r2SCAN+rVV10 gives a surface O atom (bonded to 3 Al; accepting an H bond from O; 2.9 Å below the adsorbate-free surface's top heavy atom) beside intact adsorbed SiCl4 on amorphous Al$_{2}$O$_{3}$ with 7.2 OH groups/nm² (coverage 0.90 per nm²) (remark: one small patch, and a learned potential made the glass; the surface is metastable, as it has a lower form; a bond of the surface opens) a min. O-Al bond distance of 1.77 angstrom, a d$_{max}$(O–Al) of 1.89 angstrom and a hydrogen-bond distance to the H of the donor O–H group of 1.75 angstrom.